Simulation summary

GeC [P-6m2], Sn substituting for Ge (3-fold site), 1 in 16; HISS+SOC; calculated widest gap near the Fermi level 1.520 eV; calculated gap between filled and empty levels 1.520 eV
MoCrP4 [#8]; PET-OMat-S (machine-learned potential); shear modulus (Hill average) 104.5 GPa; Young's modulus (Hill average) 256.9 GPa; highest zone-centre vibration of the computed cell 463.5 cm⁻¹; Poisson's ratio (Hill average) 0.230; longitudinal speed of sound in a polycrystal 7.367 km/s; transverse speed of sound in a polycrystal 4.365 km/s